[PBEsol] fluorine on the Si(111) surface strained by +2% (remark: counted from the hydrogen-terminated face): added surface stress = -0.342 N/m